Simulation summary

perovskite (SrTiO3)_4 containing 1 substitutional Ba at Sr positions, (111) film clamped to the lattice of SrRuO3, space group Pm, pseudocubic axes a ≤ b ≤ c; DFT-LDA (remark: the same calculation in r2SCAN+rVV10 missed its lab check; functionals disagree on how polar it is; for one orientation of the dopants; the cell is polar, so this may be a frozen ferroelectric's response; its symmetry isn't settled; r2SCAN+rVV10 missed a lab check of how strain shifts anatase's soft mode; omits the quantum motion that keeps real SrTiO3 non-polar); wavenumber of the soft transverse optical phonon polarised along a 36 cm^-1; soft-mode frequency (E ∥ b) 66 cm^-1; soft-mode frequency (E ∥ c) 66 cm^-1; proportion of the ionic dielectric response along a arising from the soft phonon 0.98; relative weight of the soft mode in the phonon part of the permittivity (E ∥ b) 0.54; soft-mode fraction of the ionic dielectric constant along c 0.54
aqueous [Ru(H2PO4)(H2O)5]⁺, octahedral, singlet, ligand bound by 1 phosphoryl O, protonated at phosphoryl O ×2; ligand, in any protonation state: phosphate; ωB97M-V/SMD//B3LYP-D4 with no outer waters; IAO partial charge of Ru 0.93 e; intrinsic atomic orbital (IAO) charge of the H2PO4 ligand -0.67 e; average H2O ligand charge (IAO) 0.15 e; IAO charge on the most positive H 0.438 e
gaseous RuI2(CO), name: carbonyldiiodoruthenium; B2GP-PLYP-D3(BJ)//ωB97X-D3(BJ) (remark: not checked against measurements); VIE 8.45 eV; adiabatic electron affinity Eea 3.42 eV
the reaction cyclo[CH(SiCl3)CHCHCHCH]* → cyclo[CH(SiCl2)CHCHCHCH]* + Cl* on Si-terminated hexagonal MoSi2(10-11); optB88-vdW//rev-vdW-DF2 (remark: the same calculation in rev-vdW-DF2 missed its lab check; the barrier may be too low, as DFT didn't follow the whole path); barrier height from the adsorbed reactant to the transition state 1.45 eV; apparent activation barrier, referenced to the gas-phase reactant 0.00 eV
0.25 ML O(hcp)/Ru(0001)-(2×2), Ti atom (bonded to 4 Cl, and to O and Ru of the surface) of intact adsorbed TiCl4, coverage 0.99 per nm²; r²SCAN ΔSCF on r²SCAN+rVV10 geometries (remark: its lab check passed, but had no case like this; partly dissociated, with a bond stretched by over 18%; its calibration, in a metal, may not carry over; at best metastable, as a reacted form is lower; a bond of the surface opens; less sure for a transition metal in a compound); Ti 2p3/2 BE (vs. EF, one-point calibration to experiment) 455.48 eV
LaIrP (space group I41md), r2SCAN structure; r²SCAN + spin-orbit coupling + Boltzmann transport with a constant mean free path (remark: the same calculation in r2SCAN missed its lab check); Hall carrier density at 295 K from the absolute value of the average Hall coefficient 2.85 ×10²² cm⁻³; Hall mobility per nanometre of carrier mean free path (T = 295 K) 1.06 cm² V⁻¹ s⁻¹
tetragonal PbTiO3(001) film (space group P4mm) between two short-circuited SrO-terminated SrVO3(001) electrodes, 17 cation planes thick, ending in TiO2, cubic perovskite SrVO3 strained to fit the film, abrupt single-domain model; r²SCAN+rVV10 (remark: not checked against measurements; sensitive to spin; carriers spilled into the film in r2SCAN+rVV10, so barriers and fields reflect a pinned band edge, not the interface); electric displacement field at the center of the film 63.2 μC/cm²
the reactant complex of the gas-phase addition MoOF4 + N2H4 → Mo(NH2NH)(OH)F4, singlet; ωB97M-V//ωB97X-D3(BJ) (remark: not checked against measurements); relative enthalpy ΔH at 298 K (isolated reactants taken as zero) -64.6 kJ/mol